Calculated properties

unmodified copper (100), ordered monolayer of the amine C18H39N (R-NH2 → RNH2*, R = octadecyl), 4.51 molecules per nm², 2 per cell by rev-vdW-DF2 (remark: this kind of calculation missed its lab check) → monolayer thickness (from the uncoated surface's top atom to the molecules', not counting H) 20.2 Å
unmodified cobalt (0001), ordered monolayer of the carboxylic acid C5H10O2 (R-COOH → RCOO* + ½ H2, R = butyl), 3.81 molecules per nm², 1 per cell by rev-vdW-DF2 (remark: this kind of calculation missed its lab check) → monolayer thickness (from the uncoated surface's top atom to the molecules', not counting H) 6.0 Å